Calculated properties

Co substituting for Ni at the (101) twin boundary in MnP-type NiSi (substituting for Ni 1.7 Å from the boundary plane, one solute atom per 1.01 nm²) was studied in r2SCAN meta-GGA (remark: not checked against measurements), where its energy of the segregated solute minus that of the solute on a substitutional site in bulk NiSi equals 0.08 eV.